{"compound": "RaIn4Se7", "space_group": "Pc", "system": "temperature: 300, mass of: Ra, mass: 40.0", "method": "Boltzmann equation in r²SCAN, with Ra's mass set to 40", "mean lattice thermal conductivity at 300 K by the Boltzmann equation in r2SCAN, with one element's mass changed [W/(m K)]": 0.36, "lattice thermal conductivity in its best direction at 300 K by the Boltzmann equation in r2SCAN, with one element's mass changed [W/(m K)]": 0.40, "lattice thermal conductivity in its worst direction at 300 K by the Boltzmann equation in r2SCAN, with one element's mass changed [W/(m K)]": 0.34, "ratio of the best direction's lattice thermal conductivity to the worst's at 300 K by the Boltzmann equation in r2SCAN, with one element's mass changed": 1.18, "mean lattice thermal conductivity with one isotope of each element at 300 K by the Boltzmann equation in r2SCAN, with one element's mass changed [W/(m K)]": 0.36, "mean width of the phonons, as a share of their frequency, at 300 K by the Boltzmann equation in r2SCAN, with one element's mass changed [%]": 5.20}
{"compound": "Pt3Pb2Sb", "space_group": "Cmcm", "method": "r²SCAN+rVV10", "formation energy [eV/atom]": -0.35}
{"compound": "Sr3PbS4", "space_group": "Pm-3m", "method": "r²SCAN+rVV10", "density [g/cm³]": 4.61, "energy above competing phases [meV/atom]": -2, "cohesive energy [eV/atom]": 4.70}
{"compound": "NbBe2C2", "space_group": "P-3m1", "method": "r²SCAN", "bulk modulus [GPa]": 252}
{"compound": "Mn6AlSi", "space_group": "P4/mmm", "method": "r²SCAN", "formation energy [eV/atom]": -0.23}
{"compound": "Na2NiSi11", "space_group": "P4_2/mmc", "method": "HSE", "magnetic moment [μB/atom]": 0.00}
{"compound": "Mg2Hg", "space_group": "R-3m", "method": "r²SCAN", "ratio of the second-greatest to the greatest of the three principal plasma energies": 0.97, "share of sunlight that a flat surface absorbs [%]": 15, "transmittance of daylight through a film 10 nm thick [%]": 21, "plasmonic quality −ε1/ε2 at 350 nm": 2.60, "reflectance at 350 nm [%]": 81, "contrast of the reflectance between polarisations at 350 nm [points]": 9}
{"compound": "AcCrO3", "space_group": "Pm-3m", "method": "GGA-PBEsol", "calculated band gap [eV]": 1.31}
{"compound": "galena (PbS)", "space_group": "Fm-3m", "system": "(100) surface", "method": "r²SCAN", "ionization potential [eV]": 4.41, "experiment": "PbS (Fm-3m): ionisation energy 5 eV (photoemission threshold)"}
{"compound": "Hf3C2N", "space_group": "Immm", "system": "spin-orbit: if heavy", "method": "the bands' velocities (r²SCAN, with PBEsol's spin-orbit correction)", "plasma energy in r2SCAN, with any correction for spin-orbit coupling [eV]": 5.80}
{"compound": "Sr3Ir2O8", "space_group": "P-6", "system": "temperature: 300", "method": "Boltzmann equation in PET-OMat, on a structure that the potential relaxed and DFT didn't", "mean width of the phonons, as a share of their frequency, at 300 K by the Boltzmann equation in a learned potential [%]": 1.56, "share of the lattice thermal conductivity that is tunnelling between modes at 300 K by the Boltzmann equation in a learned potential [%]": 7.48, "share of the heat-carrying phonons' scattering that is by four-phonon collisions at 300 K by the Boltzmann equation in a learned potential [%]": 4.7, "free path beyond which half of the heat is carried at 300 K by the Boltzmann equation in a learned potential [nm]": 23.0}
{"compound": "BeAlAsPo", "space_group": "R3m", "system": "temperature: 300", "method": "Boltzmann equation in PET-MAD, on a structure that the potential relaxed and DFT didn't", "mean lattice thermal conductivity at 300 K by the Boltzmann equation in a learned potential [W/(m K)]": 46.80, "lattice thermal conductivity in its best direction at 300 K by the Boltzmann equation in a learned potential [W/(m K)]": 52.14, "lattice thermal conductivity in its worst direction at 300 K by the Boltzmann equation in a learned potential [W/(m K)]": 36.12, "ratio of the best direction's lattice thermal conductivity to the worst's at 300 K by the Boltzmann equation in a learned potential": 1.44, "mean lattice thermal conductivity with one isotope of each element at 300 K by the Boltzmann equation in a learned potential [W/(m K)]": 46.80, "mean width of the phonons, as a share of their frequency, at 300 K by the Boltzmann equation in a learned potential [%]": 0.40}
{"compound": "PdPt3Si4S4", "space_group": "R3", "method": "r²SCAN+rVV10", "density [g/cm³]": 7.96, "energy above competing phases [meV/atom]": 73, "cohesive energy [eV/atom]": 5.27}
{"compound": "YMg7Al13C14", "space_group": "P1", "method": "r²SCANh", "formation energy [eV/atom]": -0.20}
{"compound": "TiNiSi-type MnCoGe", "method": "r²SCAN", "volume [Å³/atom]": 13.0}
{"compound": "Pt12Ga3Sb", "space_group": "P4/mmm", "method": "r²SCAN, from the optical spectrum", "plasma energy of the free electrons [eV]": 2.32}
{"compound": "SrPbLuTaO6", "space_group": "P2_1", "method": "r²SCAN", "magnetic moment [μB/atom]": 0.00}
{"compound": "MgNbO3", "space_group": "R3c", "method": "r²SCAN", "formation energy [eV/atom]": -2.79}
{"compound": "CaLa2Si2S2", "space_group": "R-3m", "method": "phonons alone in PBEsol, at 300 K", "mean free path of electrons at 300 K [nm]": 9.9}
{"compound": "AgScS2 (201) surface", "space_group": "Pnma", "method": "r²SCAN", "surface energy [J/m2]": 0.65}
{"compound": "Ti4N3Cl2", "space_group": "P-3m1", "method": "vdW-DF3-opt2", "density [g/cm³]": 4.56, "energy above competing phases [meV/atom]": 49, "states at Fermi level [per eV per atom]": 0.41}
{"compound": "Cs4Al2O4(O2)", "space_group": "P-1", "method": "r²SCAN", "shear modulus [GPa]": 12, "Young's modulus [GPa]": 33}
{"compound": "CuPdSe2Cl", "space_group": "Pnma", "system": "temperature: 600, bands: hse06, carriers: electrons, doping: 19", "method": "AMSET without the carriers' screening of phonons (r²SCAN's bands fitted to HSE06's, with spin-orbit coupling)", "mobility of electrons at 600 K by AMSET [cm²/(V s)]": 18, "mobility of electrons at 600 K by AMSET along the second-best axis [cm²/(V s)]": 19, "share of polar phonons in the pure crystal's scattering of electrons at 600 K [%]": 68, "rate at which polar phonons scatter electrons in the pure crystal at 600 K [per ps]": 65.9, "mobility with 10¹⁹ electrons per cm³ at 600 K by AMSET [cm²/(V s)]": 14, "conductivity with 10¹⁹ electrons per cm³ at 600 K by AMSET [S/cm]": 23}
{"compound": "ScHf2Ir2PtSb3", "space_group": "P3m1", "method": "r²SCAN", "density [g/cm³]": 11.83, "energy above competing phases [meV/atom]": 10, "cohesive energy [eV/atom]": 6.05}